Calculated properties

formula  symmetry  case  functional  remark  result
AlGa7As8  F-43m, No. 216  Pb_Ga defect, ordered alloy, Wyckoff position 4a, coordinated by 4 As at an average distance of 2.46 Å  r2SCAN with HSE06 band edges  this method missed its lab check  upper limit of the stable charge-state range 1 e; lower limit of the stable charge states 0.00 e
amorphous In-Ga oxide (In:Ga = 1:2)  -  O atom (bonded to 1 In and 1 Ga; 2.58 Å from the defect) at interstitial H (charge -1; as H on metal; nearest metals In at 1.9 Å, In at 2.0 Å, Ga at 3.2 Å, Ga at 3.2 Å and In at 3.5 Å)  DFT-r2SCAN  such values missed their lab check; a learned potential made the glass; usually not the lowest form at this charge; includes a lasting rearrangement of the glass  NQCC C_Q for ¹⁷O -6.21 MHz; EFG tensor asymmetry 0.49
amorphous In-Ga-Zn oxide (In:Ga:Zn = 2:1:3)  -  Zn atom (bonded to 4 O at 1.90 to 2.00 Å), defect-free, quenched sample 6  DFT-r2SCAN  such values missed their lab check; a learned potential made the glass  QCC C_Q for Zn-67 -19.3 MHz; EFG tensor asymmetry 0.64
4H-SiC(0001), with one H on each top Si atom, after replacing 6.1 H per nm² by Br  -  reaction H(surface) + HBr(g) → Br(surface) + H2(g), 0.98 nm² cell  HSE06//r2SCAN+rVV10  r2SCAN+rVV10 missed its lab check on metals; on the hexagonally stacked one of this polytype's two terraces  mean reaction energy between zero coverage and this coverage -0.45 eV; mean energy of reaction for raising the coverage from 3.1 per nm² to this value -0.23 eV
bare rutile TiO2(110)  -  ordered monolayer of the amine C10H6F17N (R-NH2 → RNH2*, R = 1H,1H,2H,2H-perfluorodecyl)  BEEF-vdW on rev-vdW-DF2 geometries  not checked against measurements; sensitive to the slab's thickness; a small difference, which magnifies errors  differential reaction energy per molecule from 2.09 to 2.61 molecules/nm² (negative = favorable) -2.1 eV; differential reaction energy per molecule from 2.61 to 3.49 molecules/nm² (negative = favorable) -1.0 eV
CHF3 adsorbate on a hydroxylated In2O3(111) surface (bixbyite structure) with a bridging OH coverage of 3.4 per nm²  -  undissociated, 0.56 molecules/nm²  ωB97M-V//r2SCAN+rVV10  not checked against measurements  adsorption energy E_ads (negative = exothermic) -0.52 eV
the gas-phase insertion VOCl3 + SiF2 → VO(SiClF2)Cl2  -  -  PW6B95-D3(BJ)//ωB97X-D3(BJ)  the same calculation in ωB97M-V missed its lab check on activation energies  enthalpic barrier at 298 K from infinitely separated reactants along the singlet reaction path 3.6 kJ mol⁻¹
pre-reactive complex for the oxidative addition reaction Ni(CO)3 + H2S → NiH(SH)(CO)3 in the gas phase  -  spin singlet  PW6B95-D3(BJ)//ωB97X-D3(BJ)  not checked against measurements  298 K enthalpy referenced to the isolated reactants -37.2 kJ mol⁻¹
five-coordinate site of ScF3(100)  -  ligand transfer F* + HCOOH → HCOO* + HF, which hands HCOO to a top Sc atom (originally bonded to 5 F), simulation cell with a 1.62 nm² cross-section parallel to the surface  HSE06-D3(BJ)//r2SCAN+rVV10  r2SCAN+rVV10 missed its lab check on barriers; a lower path may exist; the product has a lower form  effective barrier including desorption, defined as the largest rise from any state to a later state 1.86 eV
underdense amorphous InGaZnO4 of density 4.75 g/cm³  -  O atom (bonded to 2 In and 1 Zn; 3.38 Å from the defect) at an O vacancy with one H 4.1 Å away (charge +1; as H on metal; the missing O was bonded to 2 Ga and 1 Zn; the metals nearest to the vacant site are Zn at 2.0 Å, Ga at 2.5 Å, Ga at 3.3 Å, In at 3.6 Å and In at 3.7 Å)  DFT-r2SCAN  not checked against measurements; a learned potential made the glass; includes a lasting rearrangement of the glass; without the cell's charged background, about 0.2 eV higher per unit of positive charge; with the core hole its sign may differ  O 1s XPS binding energy shift (initial-state approximation) referenced to the mean of all O sites in the defect-free film 0.07 eV; change in the atom's initial-state O 1s binding energy on introducing the defect -0.19 eV
gas-phase reaction WOF4 + H2O2 → WO(OOH)F3 + HF  -  -  ωB97M-V//ωB97X-D3(BJ)  -  quantum tunnelling correction factor at 100 °C from the Eckart model for the highest transition state 1.3; quantum tunnelling correction factor at 200 °C from the Eckart model for the highest transition state 1.2; quantum tunnelling correction factor at 300 °C from the Eckart model for the highest transition state 1.1; quantum tunnelling correction factor at 400 °C from the Eckart model for the highest transition state 1.1
2H-molybdenum(IV) telluride  -  Li_Mo defect, dopant-favourable growth limit, (Δμ_Li, Δμ_Mo) = (-1.77, -0.92) eV with respect to the elements  r2SCAN+rVV10 with HSE06 band edges  not checked against measurements  formation energy at the VBM for charge state 0 3.27 eV; formation energy at the VBM for charge state -1 3.74 eV; formation energy at the VBM for charge state -2 4.63 eV; formation energy at the VBM for charge state -3 5.68 eV; defect formation energy at mid-gap 3.15 eV
anatase TiO2 co-doped with 1 In on Ti and 1 F on O sites per 16 formula units  -  most stable configuration found, fully relaxed cell  r2SCAN+rVV10  this method missed its lab check; these methods wrongly put other TiO2 phases below rutile  energy relative to rutile 22.3 meV per formula unit
(0001)-oriented β-Si3N4 with 6.0 NH2 and 6.0 NH surface species per nm²  -  band of the rock of CH3 bonded to C (mixed with the Mo-N stretch of N bonded to C and Mo; the highest in wavenumber of 4 such; one mode per cell) at the reacting site after the step N-H* + Mo(NtBu)2(NMe2)2 → N-Mo(NtBu)2(NMe2)* + HNMe2, cell covering 1.5 square nanometres  r2SCAN+rVV10  not checked against measurements; the product may have lower forms  IR intensity per cell with the field normal to the surface 1.5 km/mol
hafnium zirconate (HfZrO4)  Pc, No. 7  Y_Hf–C_O, polar orthorhombic phase, Hf and Zr in alternate (001) planes, charge 0, spin 1/2, on the O site with 2 Hf and 2 Zr at a mean 2.19 Å, about C1 symmetry, nucleus: Y with 7 O at 2.16 to 3.02 Å and 1 C at 2.61 Å, part of the defect, 2.61 Å from the atom with the most spin  DD-PBE0 on HSE06 geometries  this charge is never the stable one; the isotropic part lacks core polarization  ⁸⁹Y isotropic hyperfine coupling constant -10.4 MHz; ⁸⁹Y dipolar hyperfine coupling constant T (A∥ = A_iso + 2T) -2.83 MHz
bixbyite yttrium sesquioxide  -  Si_Y–Hf_Y, global-minimum configuration found for each charge state  DFT-HSE06  the supercell may bias an open shell's anisotropy; not checked against measurements  formation energy change ΔE_form at the VBM for defect charge -1 and a -1.5% hydrostatic change in cell volume -16 meV; formation energy change ΔE_form at the VBM for defect charge -1 and a +1.5% hydrostatic change in cell volume 6 meV; change in defect formation energy at -2% biaxial strain in the (001) plane, most favorable orientation, charge state -1, Fermi level at the VBM -224 meV; change in defect formation energy at +2% biaxial strain in the (001) plane, most favorable orientation, charge state -1, Fermi level at the VBM -212 meV; formation energy at -1% strain under [110] uniaxial stress relative to the unstrained crystal, charge state -1, energetically most favourable orientation, Fermi level at the valence band maximum -107 meV; formation energy at +1% strain under [110] uniaxial stress relative to the unstrained crystal, charge state -1, energetically most favourable orientation, Fermi level at the valence band maximum -54 meV
moly disilicide (MoSi2)  I4/mmm, No. 139  brittle cleavage along a (001) sheet of Re solutes occupying Mo lattice sites, C11b structure, 2.44 Re per nm² or 1 per 4 primitive cells of the plane, charge-neutral cell, cleaved between atomic planes 1.33 Å apart, Si-terminated on both sides  PBEsol on rescaled r2SCAN geometries  not checked against measurements  W_sep(with Re) − W_sep(pure) per Re atom for rigid cleavage -0.20 eV; rigid-block cohesive strength estimated at the separation of maximum traction in r2SCAN 36.1 GPa; relative change in cohesive strength vs. the pure crystal (estimated at the r2SCAN peak-stress separation) 0.6 %
the reaction AlH2(CH3)* → AlH(CH3)* + H* on Al/Cu-terminated θ-CuAl2(101)  -  -  optB88-vdW//rev-vdW-DF2  this method puts whole depositions too far uphill  ΔEr (each adsorbed species calculated separately) -0.06 eV
zinc blende gallium monoarsenide  -  V_Ga–As_Ga, spin magnetic moments of 0 and 1 μB in charge states -1 and -2, respectively  DFT-HSE06  such energies were too low in their lab check  vertical photoionization energy for electron emission from charge state -2 0.27 eV; vertical luminescence energy for valence-band hole capture, initial defect charge -2 1.08 eV
wurtzite zinc monoxide  -  Si_Zn–Ag_Zn, net charge +1 e  DFT-r2SCAN  -  O Bader charge (one atom, 1.2 Å from the defect center) -1.49 e; O Bader charge (one atom, 2.3 Å from the defect center) -1.49 e; O Bader charge (one atom, 2.4 Å from the defect center) -1.49 e; O Bader charge (one atom, 2.7 Å from the defect center) -1.24 e; O Bader charge (one atom, 2.8 Å from the defect center) -1.24 e; O Bader charge (one atom, 3.2 Å from the defect center) -1.49 e
wurtzite aluminium nitride  -  H_i–Sc_Al, N↑ − N↓ equivalent to 0 μB at q = +1 and 1 μB at q = 0, higher-lying local minimum at q = +1  HISS + one-dimensional multiphonon theory with HSE06 coupling  one charge is never the lowest (negative U); one vibration describes it poorly; depends on where the coupling is taken; such values missed their lab check badly, and real capture can be far faster  hole capture cross section by direct multiphonon emission at room temperature for the defect in charge state 0 3.4e-16 cm²
m-zirconium(IV) oxide  -  V_O–La_Zr, global-minimum configuration found for each charge state  DFT-r2SCAN  the supercell may bias an open shell's anisotropy; not checked against measurements  algebraically smallest eigenvalue of Pij, the elastic dipole tensor, in the 0 charge state (positive if the crystal expands) 3.4 eV; middle principal value of the elastic dipole tensor Pij at q = 0 (positive = expands the crystal) 11.7 eV; largest principal value of the elastic dipole tensor in charge state 0 (positive for lattice expansion) 15.7 eV
amorphous In-Ga-Zn oxide (In:Ga:Zn = 1:3:6)  -  Ga atom (bonded to 5 O; 3.97 Å from the defect) at an O vacancy with one H 2.4 Å away (charge -1; as H on metal; the missing O was bonded to 2 In, 1 Ga and 1 Zn; the metals nearest to the vacant site are In at 1.7 Å, Ga at 1.9 Å, Zn at 2.3 Å, In at 2.6 Å and Zn at 3.4 Å)  HSE06 on r2SCAN geometries  such values missed their lab check; a learned potential made the glass; it may ionize in a larger cell; metals trap two of the electrons, and in HSE06 such forms are almost never as stable as charge +1  ⁷¹Ga C_Q 24.1 MHz
gas-phase dissociation Cr(CO)4(NMe3)⁻ → Cr(CO)3(NMe3)⁻ + CO  -  -  ωB97M-V//ωB97X-D3(BJ)  not checked against measurements; the double hybrid and the other functionals disagree  ΔE_diss(0 K) 1.94 eV
amorphous In-Ga-Zn oxide (In:Ga:Zn = 1:2:1)  -  In atom (bonded to 4 O at 2.02 to 2.06 Å), defect-free, quenched sample 6  HSE06 on r2SCAN geometries  such values missed their lab check, which had only other elements; a learned potential made the glass  C_Q (e²qQ/h) of ¹¹⁵In -191 MHz
Ti2AlC  P63/mmc  Ga on Ti's site  DFT-r2SCAN  not checked against measurements  heat of solution of gallium (references: bulk Ga and bulk Ti) 3.05 eV
solid Hf(C12H24N3)2Cl2 (C12H24N3 has SMILES CC(C)N=C([N-]C(C)C)N1CCCCC1)  -  molecular crystal, space group P-1, 2 formula units per primitive cell, hypothetical packing copied from the Ti analogue  rev-vdW-DF2  -  mean distance between bonded hafnium and chlorine atoms 2.436 Å; mean distance between bonded hafnium and nitrogen atoms 2.199 Å; minimum intermolecular H–H distance 2.09 Å; shortest intermolecular d(Cl···H) 2.71 Å; shortest intermolecular d(C···H) 2.77 Å
Ge-H scission in the SiGe cluster model Ge(SiH3)3-H by HF in the presence of H3O⁺ in water  -  explicit solvation by 3 extra waters, 1 molar etchant in preassociated form, direct channel, not via an adduct  PBE0-D3(BJ)/SMD//B3LYP-D4  this method missed its lab check  G(reactant complex) − G(separated reactants) at 25 °C 29.7 kJ mol⁻¹; free energy change at 25 °C from the separate reactants to the transition state for Ge-F bond making, Ge-H bond breaking and 3 H transfers 141.4 kJ mol⁻¹; relative Gibbs energy of the post-reaction complex (25 °C, separated reactants as zero) 34.2 kJ mol⁻¹
a-InGaZnO (In:Ga:Zn = 1:4:1)  -  O atom (bonded to 3 Ga; 3.05 Å from the defect) at an O vacancy (charge +2; the missing O was bonded to 3 Ga; nearest metals Ga at 1.6 Å, Ga at 2.3 Å, Ga at 3.0 Å, Ga at 3.2 Å and Ga at 3.3 Å)  DFT-r2SCAN  such values missed their lab check; a learned potential made the glass; includes a lasting rearrangement of the glass  NQCC C_Q for ¹⁷O 5.42 MHz; EFG tensor asymmetry 0.22
the gas-phase dissociative electron attachment e⁻ + TaCl5(NCMe) → TaCl4(NCMe)⁻ (rearranged) + Cl  -  NCMe: acetonitrile  r2SCAN-D4//ωB97X-D3(BJ)  not checked against measurements  thermodynamic threshold energy at 0 K 0.96 eV
interstitial O near the interface of amorphous Al2O3 on amorphous In3GaZn2O8  -  2.9 Å into the amorphous Al2O3 from interface 2, bonded to 2 Al + 1 In at charge +2, bonded to 2 Al + 1 Zn at charge -2  DFT-HSE06  one site in one model; shallow levels aren't counted; includes a wider rearrangement of the stack; the defect moves or rebonds away from this site; its depth differs with its charge  q(EF = E_VBM), a-In3GaZn2O8 2 e; stable charge state at the CBM of amorphous In3GaZn2O8 -2 e
bilayer of MoSSe (S-Mo-Se from the bottom) on MoSSe (Se-Mo-S from the bottom) sliding from AbA BcB to AbA CaC stacking  -  8 GPa pressure applied perpendicular to the layers, first letter is the lowest site, anion sites in capitals  r2SCAN+rVV10  not checked against measurements  lattice parameter fixed to that of the isolated monolayer 3.236 Å; absolute vacuum-level offset across a lone MoSSe layer on this lattice 0.741 V; change in the electrostatic potential offset (upper vacuum plateau minus lower) 305.3 mV; switchable out-of-plane polarization P_2D (half the absolute change in dipole per area) 1.351 pC/m; interlayer sliding barrier 57.64 meV per unit cell; sliding energy barrier per unit area 6.358 meV/Å^2